With r2SCAN molecular dynamics, we obtain for one impact of a neutral 25 eV Ar atom on reconstructed clean β-Si3N4(0001) (0° off-normal, 0 K slab, initial line of flight 0.67 Å from N (z = 0.5 Å) and 1.64 Å from Si (z = 0.9 Å), depth z positive into the slab from the outermost host atom) (remark: one trajectory, not a mean) a kinetic energy (KE) of the bombarding particle after 1.2 fs of 25.00 eV, a kinetic energy (KE) of the bombarding particle after 7.1 fs of 24.76 eV, a kinetic energy (KE) of the bombarding particle after 13.1 fs of 22.85 eV, a kinetic energy (KE) of the bombarding particle after 19.7 fs of 15.03 eV, a kinetic energy (KE) of the bombarding particle after 21.2 fs of 12.85 eV and a kinetic energy (KE) of the bombarding particle after 29.4 fs of 6.69 eV.
Calculations on zinc blende Al0.67Sc0.33N with Mg on 4.17% of the cation sites and Hf on 4.17% of the cation sites (stress-free, one quasi-random Al28Sc16Hf2Mg2N48 cell) with LDA (remark: not checked against measurements) yield an energy referenced to the wurtzite polymorph of 122.2 meV per formula unit.
With r2SCAN+rVV10, we obtain for the etch step CCl4(g) → CCl3 (on 2 Ga) + Cl (on 1 Ga), where the CCl3 is held only through its Cl, with no bond from its C to the surface (CCl4 breaking its C-Cl bond) on unpassivated GaN(10-10) surface (0.99 nm² supercell) (remark: a far lower form of the product probably exists; the path was followed in a higher electronic state) a μ_⊥(products adsorbed) − μ_⊥(initial surface) per cell, positive toward the vacuum of 0.12 e Å.
With PBEsol on HSE06 geometries, we obtain for the Si-Cl pair (Si_Al–Cl_O) in corundum (alumina) (charge -1, spin 1/2, about C1 symmetry, nucleus: O with 3 Al at 1.82 to 1.88 Å and 1 Si at 2.03 Å, 2.03 Å from the atom with the most spin) a ¹⁷O hyperfine coupling (A_xx + A_yy + A_zz)/3 of -37.2 MHz, a ¹⁷O dipolar hyperfine coupling T (A∥ = a_iso + 2T) of -7.76 MHz, a ¹⁷O quadrupolar coupling constant C_Q of -1.91 MHz and a net spin within the atom's Voronoi cell of 0.057 electrons.
With B3LYP-D4/C-PCM, we obtain for the second intermediate in the aqueous cleavage of the Mo-N bond of MoO2(OH)-NHMoO2OH (a cluster model of the oxidised surface of a nitride of Mo) by HO2⁻ (keeping its O-O bond) (3 further explicit waters, etchant at 1 mol/L, a path on which the metal first binds the new group; at this point: with the bond whole and a new group other than water on the metal) a d(Mo–N) for the bond to the leaving group of 2.112 angstrom.
Calculations on wurtzite GaN with In on 16.7% of the cation sites ((0001) film at -2% biaxial strain, one quasi-random Ga40In8N48 cell, lowest unconstrained path found for polarization reversal in 48 formula units) with HSE06 on r2SCAN+rVV10 geometries yield a calculated bandgap energy (at the transition state) of 2.71 eV.
With binary-encounter-Bethe (BEB) theory on Hartree-Fock orbitals with an ωB97M-V threshold, we obtain for gaseous Ru(EtCp)(dmpd) (name: (2,4-dimethylpentadienyl)(ethylcyclopentadienyl)ruthenium (DER)) (remark: not checked against measurements) a total electron-impact ionization cross section Q_ion(8 eV) of 0.420 Å², a total electron-impact ionization cross section Q_ion(10 eV) of 1.91 Å², a total electron-impact ionization cross section Q_ion(12 eV) of 3.97 Å² and a total electron-impact ionization cross section Q_ion(15 eV) of 7.62 Å².
With PBEsol on rescaled r2SCAN geometries, we obtain for sulfur trapped by the tantalum vacancy in tantalum disilicide [P6222] (5 Si and 1 Ta around the sulfur atom) (remark: not checked against measurements) an interstitial S–vacancy binding energy without zero-point correction (positive = attractive) of 3.95 eV and an energy released when the vacancy captures an interstitial S atom (positive if exothermic, with r²SCAN zero-point correction) of 3.96 eV.
With ωB97M-V/SMD//B3LYP-D4, we obtain for the attack of H3PO4 in water that splits the Ga–O bond of the anionic gallium silicate model cluster [Ga(OH)3–OSi(OH)3]⁻ (3 additional explicit waters, etchant concentration 1 mol/L, via initial coordination of the entering group to the metal) (remark: this method missed its lab check; the metal has fewer neighbors than in many solids, so may react far more easily than its film; the metal may hold too few waters; ωB97M-V's barriers on metals are below measured ones; forms with a further bridge, which can be much lower, were left out) a gas-phase ΔE_el part of the activation Gibbs energy at 25 °C of 121.5 kJ mol⁻¹, a contribution of implicit solvation to the free energy of activation at 25 °C of -80.6 kJ mol⁻¹, a ΔZPE term of the free-energy barrier ΔG‡ at 25 °C of -6.6 kJ mol⁻¹, a thermal enthalpy component of the free energy barrier at 25 °C of -1.9 kJ mol⁻¹ and an entropic component of the activation free energy (−TΔS, 25 °C) of 4.2 kJ mol⁻¹.
Calculations on Sn adatom on bare WC(0001), W-terminated with r2SCAN+rVV10 yield a shortest interatomic distance to W at the top of the lowest hopping barrier of 2.73 angstrom, an adatom height at the transition state of the easiest hop, relative to the clean surface's outermost atom of 2.37 angstrom, a Bader charge at the saddle point of the lowest-barrier hop of 0.03 e and a magnitude of the adatom's Hirshfeld magnetic moment (spin only) at the easiest hop's transition state of 0.35 μ_B.
With transition-state theory on PBEsol, we obtain for a C monomer on Ru(10-10) (remark: the same calculation in r2SCAN+rVV10 missed its lab check on barriers) a per-path rate constant for hopping in the lowest-barrier direction at 25 °C of 0.19 s⁻¹, a per-path rate constant for hopping in the lowest-barrier direction at 100 °C of 100 s⁻¹, a per-path rate constant for hopping in the lowest-barrier direction at 250 °C of 130000 s⁻¹ and a per-path rate constant for hopping in the lowest-barrier direction at 400 °C of 7e+06 s⁻¹.
Calculations on an As vacancy carrying 2 added H near the interface of an Al2O3 layer on As-terminated GaAs(001) (depth 0.7 Å in the GaAs, upper As-terminated (001) face against Al2O3, interface 1) with r2SCAN (remark: one site in one model; shallow levels aren't counted) yield a most stable defect charge state with the Fermi energy at the valence-band maximum of GaAs of 1 e and a thermodynamically stable charge state at E_F = E_CBM in GaAs of -1 e.
With HSE06, we obtain for an interstitial Ru atom (Ru_i) in ordered Ga0.25Al0.75P [P-43m] (ordered phase of the alloy) (remark: a lower state may be missing; this method missed its lab check on levels) a zero-phonon line (ZPL) for hole capture at q = 0 of 1.30 eV, a relaxation energy for hole capture in charge state 0 of 0.23 eV, an average phonon energy for hole capture in charge state 0 of 38 meV, a Huang–Rhys factor S (lower bound, hole capture, q = 0) of 6.1, a classical hole capture barrier from the configuration coordinate diagram (initial charge 0) of 1.24 eV and a luminescence band maximum for radiative capture of a hole by the defect with charge 0 of 1.07 eV.
Calculations on the polar Pca2₁ phase of HfO2 with 6.25 cat.% Ba and compensating vacancies on 3.12% of O sites (film constrained in plane to the (111) net of the polar phase, biaxially strained by -2%, own lowest-energy orientation, alloy modeled by one Hf30Ba2O62 SQS) with r2SCAN+rVV10 yield a volume per cation of 32.96 Å³ and an average biaxial film stress σ_f (compressive negative) of -8.2 GPa.
With HSE06 on r2SCAN geometries, we obtain for an H atom (neighbours Ga at 1.55 Å (which has 3 O), Ga at 2.13 Å (4 O); nearest O at 2.48 and 2.81 Å) at an O vacancy holding one H (charge +1; as H on metal; the missing O was bonded to 3 Ga; nearest metals Ga at 1.8 Å, Ga at 2.3 Å, Ga at 3.1 Å, Zn at 3.1 Å and Ga at 3.5 Å) in a-Ga-Zn-O (cation ratio Ga:Zn = 5:1) (remark: such values missed their lab check, which had only other elements; a learned potential made the glass) a quadrupolar coupling C_Q(²H) of 0.078 MHz and a quadrupolar asymmetry parameter η_Q of 0.22.
Calculations on Sn on B's site beside O on N's site in free-standing monolayer h-BN with r2SCAN+rVV10 (remark: depends on the cell's size; not checked against measurements) yield an E_bind (neutral pair from neutral constituents, > 0 is attractive) of 5.11 eV.